Calculated properties

Crystal; Space group; Functional; Remark; Result
GaB2N3; Imm2; PBEsol; -; volume per atom 7.4 Å^3/atom
aluminum antimonide (AlSb); P63/mmc; rSCAN; doubtful: it includes the strain energy of another functional's geometry; E − E_ZB 294.0 meV/atom
InGaS3; R32; SevenNet-l3i5 (machine-learned potential); -; volume per atom 20.9 Å^3/atom
BaPbZr2O6; Cm; PBE; -; theoretical E_gap 3.39 eV